Simulation summary

At the hybrid DFT (HSE06) level, MgNb<sub>2</sub>Ni<sub>3</sub> (P4/mmm) ((001)-plane biaxial strain: +1.6%, cell clamped out of plane) (remark: without LO-TO splitting) shows a highest optical phonon frequency at Γ of 263 cm⁻¹.
At the DFT-PBEsol level, FeAlH<sub>6</sub> (R-3) (remark: without LO-TO splitting) shows a highest optical phonon frequency at Γ of 1922 cm⁻¹.
At the DFT-PBEsol level, Ba<sub>2</sub>Bi<sub>3</sub> (Immm) (+2% (001) biaxial strain) (remark: without LO-TO splitting) shows a highest optical phonon frequency at Γ of 103 cm⁻¹.
According to DFT (LDA), Ge<sub>4</sub>S<sub>2</sub>SeTe (Cm) (remark: without LO-TO splitting) has a highest optical phonon frequency at Γ of 243 cm⁻¹.
At the hybrid DFT (HSE06) level, Cu3VSSe3 (R3m) (remark: without LO-TO splitting) shows a highest optical phonon frequency at Γ of 444 cm⁻¹.
At the HSE12 level, BeHg3TeS3 (R3m) (remark: without LO-TO splitting) shows a highest optical phonon frequency at Γ of 500 cm⁻¹.
According to GFN1-xTB (tight binding), 1T-NbSe<sub>2</sub> (P-3m1) (P = 4 GPa) (remark: without LO-TO splitting) has a highest optical phonon frequency at Γ of 297 cm⁻¹.
According to vdW-DF3-opt2, In<sub>4</sub>SbPBi<sub>2</sub> (I-4) (+3% (001) biaxial strain) (remark: without LO-TO splitting) has a highest optical phonon frequency at Γ of 266 cm⁻¹.
According to DFT (r2SCAN), GaNbO<sub>4</sub> (F-43m) (remark: without LO-TO splitting) has a highest optical phonon frequency at Γ of 1031 cm⁻¹.
According to hybrid DFT (HSE06), Ag<sub>3</sub>Ga (Pm-3m) (-1.6% (111) biaxial strain) (remark: without LO-TO splitting) has a highest optical phonon frequency at Γ of 171 cm⁻¹.
At the DFT-PBEsol level, CdMg<sub>3</sub>O<sub>4</sub> (R-3m) (remark: without LO-TO splitting) shows a highest optical phonon frequency at Γ of 615 cm⁻¹.
According to r²SCAN+D3(BJ), InGaTe<sub>3</sub> (Cmc2<sub>1</sub>) (remark: without LO-TO splitting) has a highest optical phonon frequency at Γ of 231 cm⁻¹.
According to PET-OMAD-S (machine-learned potential), CuHg<sub>2</sub>AlS<sub>4</sub> (I-4) (remark: without LO-TO splitting) has a highest optical phonon frequency at Γ of 423 cm⁻¹.
At the DFT (r2SCAN) level, CoPdNi<sub>4</sub> (P3m1) (+2.4% [11-20] uniaxial strain, lateral dimensions fixed) (remark: without LO-TO splitting) shows a highest optical phonon frequency at Γ of 276 cm⁻¹.
According to CHGNet 0.3.0 (machine-learned potential), MgHg<sub>4</sub>S<sub>4</sub>Se (R3m) (+1.6% (0001) biaxial strain) (remark: without LO-TO splitting) has a highest optical phonon frequency at Γ of 311 cm⁻¹.
At the PET-OMat-S (machine-learned potential) level, HfCuSi<sub>2</sub> (P4/nmm) (+2.4% (001) biaxial strain) (remark: without LO-TO splitting) shows a highest optical phonon frequency at Γ of 328 cm⁻¹.